First-principles data

Compound, Space group, Functional, Remark, ΔEf [eV/atom], experimental value
barium tin sulfide Ba3Sn2S7, No. 139, vdW-DF-cx, doubtful: it includes the strain energy of another functional's geometry, -1.4, -
Sr2HgO2Cl2, No. 12, MACE-MPA-0+D3(BJ) (machine-learned potential), doubtful: it relaxed to a cell whose proportions differ from the given one's by over 8%, -2.3, -
alpha-trilithium antimonide, -, PBEsol+D3, -, -0.7, -
diruthenium trioxide (Ru2O3), No. 15, LDA, -, -1.1, -
intermetallic RuCuAl2, No. 67, MS0, -, -0.6, -
RbO3Br, No. 160, LAK, -, -0.8, formation enthalpy = -367.27 kJ/mol (298 K)
intermetallic CaScRh2, No. 123, PBEsol, -, -0.6, -
cadmium bismuth oxide Cd4Bi6O13, No. 38, MS-PBEl, doubtful: it includes the strain energy of another functional's geometry, -1.0, -